| crystal | symmetry | system | experimental value | theory | remark | result |
|---|---|---|---|---|---|---|
| CuInAs₂Se₆ | P31c, #159 | - | - | r²SCAN | - | shear modulus μ 13 GPa; Young modulus 33 GPa |
| Ru₃PdIn₄ | Im-3m, #229 | - | - | r²SCAN+rVV10 | - | K0 179 GPa |
| V₂Ir₂Ge₇Si₂ | Imm2, #44 | - | - | HSE06 | - | theoretical bandgap 0.72 eV |
| Ba6IrAu | C2 | - | - | r²SCAN | - | K0 10 GPa |
| TcBe₃ | Pm-3m, #221 | - | - | r²SCAN | - | mean atomic volume 9.6 Å³/atom |
| Sm₃NbO₇ | P2₁/c, #14 | - | - | r²SCAN | - | shear modulus μ 51 GPa; Young modulus 133 GPa |
| (10-13)-oriented Rb₂Na₂Sn₂Sb₂BrCl surface | P-3m1, #164 | - | - | r²SCAN+rVV10 | may be polar | surface formation energy 0.45 J m-2 |
| NiPd₄O₅ | Ama2, #40 | - | - | r²SCAN+U | - | K0 175 GPa |
| MnGe₃O₈ | Cmmm, #65 | - | - | r²SCAN | - | net magnetic moment μ 0.00 μ_B/atom |
| (001)-oriented Sr₂HfO₄ surface | Pbca, #61 | - | - | r²SCAN | - | surface formation energy 0.82 J m-2 |
| BaZn(BO3)F | P-6 | - | - | r²SCAN | without LO-TO splitting | maximum zone-center phonon frequency (no LO-TO splitting) 1252 cm^-1 |
| ilmenite-type zinc metagermanate | R-3, #148 | - | - | G₀W₀@r²SCAN | - | hole Fermi-surface complexity factor from one-shot GW 5.9; minimum directional hole effective mass (G₀W₀) 1.96 mₑ; mh* (G0W0, heaviest direction) 3.37 mₑ; assured hole complexity factor (G0W0) 5.9; assured hole DOS mass mdh from single-shot GW 8.84 mₑ |
| zinc germanium nitride | I-42d, #122 | - | ZnGeN2 (orthorhombic, Pna21): band gap 3.3 eV | HSE06 | - | theoretical bandgap 3.00 eV |
| CuCoO2 | P63/mmc | - | - | r²SCAN+U | - | net magnetic moment μ 0.00 μ_B/atom |
| RbY₂BiAl₂Ti₂O₁₂ | Cm, #8 | - | - | r²SCAN | - | theoretical bandgap 2.99 eV |
| Ge₃SiS₈ | P2₁/m, #11 | - | - | optB86b-vdW | - | mean atomic volume 22.5 Å³/atom |
| platinum(II) iodide | Pnnm, #58 | temperature: 600, bands: hse06, carriers: electrons, doping: 19 | - | AMSET without the carriers' screening of phonons (r²SCAN's bands fitted to HSE06's, with spin-orbit coupling) | - | Fröhlich scattering rate for electrons in the pristine material at 600 K 126.6 per ps; AMSET-predicted Seebeck coefficient α at 600 K for 10¹⁹ cm⁻³ electron doping -599 uV/K |
| Y₂BiO₂ | I4/mmm, #139 | - | - | r²SCAN | - | spectral width of the transparent region above the lowest plasmon frequency 0.40 eV; width of the photon-energy interval showing hyperbolic behaviour 1.96 eV; chroma in the L*a*b* color space 47; L* 69; a* value 28; CIELAB b* 38 |
| Ba₂BiGaO₆ | Fm-3m, #225 | - | - | r²SCAN | - | theoretical bandgap 0.00 eV |
| LiCa₂Al | Fm-3m, #225 | - | - | r²SCAN | - | enthalpy of formation -0.17 eV atom⁻¹ |
| silicon phosphide | P4₂/m, #84 | carriers: holes | - | full matrix elements in PBEsol, on HSE06's bands | - | hole mobility calculated with full matrix elements 460 cm2/V·s |
| Na2W2O7 | Ima2 | - | - | r²SCAN | without LO-TO splitting | maximum zone-center phonon frequency (no LO-TO splitting) 995 cm^-1 |
| ScMgTiB₆ | P6/mmm, #191 | - | - | linear response in r²SCAN | - | dimensionless e-ph coupling constant 0.36 |
| Hg₂CdS₃ | C2, #5 | - | - | r²SCAN | - | K0 26 GPa |